Calculated properties

[r2SCAN+rVV10] adsorbate-free W(110), surface W atom (bonded to 10 W, and to C of the adsorbate; 0.1 Å below the adsorbate-free surface's top heavy atom; one of 2 alike) beside intact adsorbed RuCpEt(CO)2, adsorbate coverage of 0.88 per nm²: shortest bond length W-W = 2.64 Å, longest bond length W-W = 3.30 Å, bond length W-C (to the adsorbate) = 2.05 Å